DFT results

## monoclinic FeAsO2Cl (P21/m)
r²SCAN+U results
single-crystal elastic constant C44: 33.4 GPa
single-crystal elastic constant C55: 39.8 GPa
single-crystal elastic constant C66: 17.9 GPa
single-crystal elastic constant C15: -6.2 GPa
single-crystal elastic constant C25: -19.7 GPa
single-crystal elastic constant C35: 4.7 GPa

## triclinic cobalt tin fluoride (CoSnF4) (P-1)
r²SCAN+U results
single-crystal elastic constant C45: -3.1 GPa
single-crystal elastic constant C46: -2.1 GPa
single-crystal elastic constant C56: -6.7 GPa

## perovskite GaGdO3
r²SCAN results
single-crystal elastic constant C44: 101 GPa
single-crystal elastic constant C55: 78.8 GPa
single-crystal elastic constant C66: 126 GPa

## Y5Bi4S (I4/m)
r²SCAN+rVV10 results
single-crystal elastic constant C11: 143 GPa
single-crystal elastic constant C12: 36.2 GPa
single-crystal elastic constant C13: 18.2 GPa
single-crystal elastic constant C33: 155 GPa
single-crystal elastic constant C44: 27.2 GPa
single-crystal elastic constant C66: 43.0 GPa

## Pt2SnS6 (C2/m)
r²SCAN+rVV10 results
single-crystal elastic constant C46: 7.1 GPa

## orthorhombic cerium nickel tin hydride (CeNiSnH) (Pnma)
r²SCAN results
single-crystal elastic constant C44: 52.5 GPa
single-crystal elastic constant C55: 41.2 GPa
single-crystal elastic constant C66: 53.9 GPa

## CaScGe2 (Amm2)
r²SCAN results
single-crystal elastic constant C44: 42.1 GPa
single-crystal elastic constant C55: 36.7 GPa
single-crystal elastic constant C66: 71.1 GPa

## triclinic C11H14ClN3O2S (P-1)
r²SCAN+rVV10 results
single-crystal elastic constant C45: 1.2 GPa
single-crystal elastic constant C46: 0.1 GPa
single-crystal elastic constant C56: -1.1 GPa

## orthorhombic intermetallic Y3IrAg2 (Cmmm)
r²SCAN results
single-crystal elastic constant C44: 37.3 GPa
single-crystal elastic constant C55: 35.4 GPa
single-crystal elastic constant C66: 30.1 GPa

## triclinic yttrium silver gallium sulfide (YAg2GaS4) (P1)
r²SCAN results
single-crystal elastic constant C24: -0.8 GPa
single-crystal elastic constant C25: 2.3 GPa
single-crystal elastic constant C26: -0.7 GPa
single-crystal elastic constant C34: -1.8 GPa
single-crystal elastic constant C35: 1.9 GPa
single-crystal elastic constant C36: 5.6 GPa

## orthorhombic PtSrP2O7 (Imma)
r²SCAN results
single-crystal elastic constant C11: 79.6 GPa
single-crystal elastic constant C12: 50.7 GPa
single-crystal elastic constant C13: 41.8 GPa
single-crystal elastic constant C22: 126 GPa
single-crystal elastic constant C23: 60.3 GPa
single-crystal elastic constant C33: 178 GPa

## BaMg(SO4)2 (R-3)
r²SCAN results
single-crystal elastic constant C15: 0.9 GPa

## monoclinic yttrium nickel fluoride (YNiF5) (C2/c)
r²SCAN+U results
single-crystal elastic constant C11: 224 GPa
single-crystal elastic constant C12: 40.5 GPa
single-crystal elastic constant C13: 72.7 GPa
single-crystal elastic constant C22: 162 GPa
single-crystal elastic constant C23: 75.3 GPa
single-crystal elastic constant C33: 145 GPa

## monoclinic intermetallic Sc2ZnAl2 (C2/m)
r²SCAN results
single-crystal elastic constant C44: 73.2 GPa
single-crystal elastic constant C55: 26.9 GPa
single-crystal elastic constant C66: 55.4 GPa
single-crystal elastic constant C15: 18.0 GPa
single-crystal elastic constant C25: -14.1 GPa
single-crystal elastic constant C35: 15.8 GPa

## MnIn2F6 (P-1)
r²SCAN+U results
single-crystal elastic constant C45: 5.5 GPa
single-crystal elastic constant C46: -0.8 GPa
single-crystal elastic constant C56: -1.1 GPa

## triclinic nickel chromium vanadium oxide (NiCrV4O12) (P1)
r²SCAN+U results
single-crystal elastic constant C45: -4.4 GPa
single-crystal elastic constant C46: -4.5 GPa
single-crystal elastic constant C56: -1.4 GPa

## monoclinic BaBiO3 (C2/m)
r²SCAN results
single-crystal elastic constant C44: 32.5 GPa
single-crystal elastic constant C55: 62.3 GPa
single-crystal elastic constant C66: 34.3 GPa
single-crystal elastic constant C15: 5.8 GPa
single-crystal elastic constant C25: -12.9 GPa
single-crystal elastic constant C35: -10.9 GPa

## tetragonal intermetallic La2PdGa7 (P4mm)
r²SCAN results
single-crystal elastic constant C11: 115 GPa
single-crystal elastic constant C12: 63.2 GPa
single-crystal elastic constant C13: 62.8 GPa
single-crystal elastic constant C33: 132 GPa
single-crystal elastic constant C44: 44.4 GPa
single-crystal elastic constant C66: 41.3 GPa

## monoclinic InN3O9 (Cc)
r²SCAN results
single-crystal elastic constant C46: -7.9 GPa

## orthorhombic Ba(OH)2·3H2O (Pnma)
r²SCAN+rVV10 results
single-crystal elastic constant C11: 63.1 GPa
single-crystal elastic constant C12: 33.7 GPa
single-crystal elastic constant C13: 25.8 GPa
single-crystal elastic constant C22: 51.4 GPa
single-crystal elastic constant C23: 26.0 GPa
single-crystal elastic constant C33: 57.6 GPa

## orthorhombic intermetallic ZrCu7Al5 (Imm2)
r²SCAN results
single-crystal elastic constant C11: 239 GPa
single-crystal elastic constant C12: 79.2 GPa
single-crystal elastic constant C13: 89.5 GPa
single-crystal elastic constant C22: 298 GPa
single-crystal elastic constant C23: 51.8 GPa
single-crystal elastic constant C33: 288 GPa

## orthorhombic zirconium tantalum boride (ZrTa2B4) (Immm)
r²SCAN results
single-crystal elastic constant C44: 257 GPa
single-crystal elastic constant C55: 220 GPa
single-crystal elastic constant C66: 274 GPa

## monoclinic strontium copper chromium sulfide (SrCuCrS3) (P21/m)
r²SCAN results
single-crystal elastic constant C46: -1.2 GPa

## orthorhombic Ba4Se3S (Cmmm)
r²SCAN+rVV10 results
single-crystal elastic constant C44: 16.6 GPa
single-crystal elastic constant C55: 41.7 GPa
single-crystal elastic constant C66: 16.6 GPa